Computed values

Calculations on the gas-phase dissociation Ta(NtBu)F2⁺ → TaF2⁺ + NtBu with ωB97M-V//ωB97X-D3(BJ) (remark: not checked against measurements) yield a dissociation energy at 0 K of 6.04 eV.